Simulation summary

Within r²SCAN, VW4Pb in P4/nmm is found to have a volume of 18 Å³/atom.